Co3Si in Pm-3m, No. 221, biaxially strained by +0.75% in the (111) plane / TPSS / density of states N(E) averaged over approximately E_F ± 0.2 eV 1.360 states/eV per atom / avg. Fermi velocity v_F 1.683 10⁵ m/s / spin polarisation near the Fermi level -73.73 % / max. atomic spin moment m_s 1.076 Bohr magnetons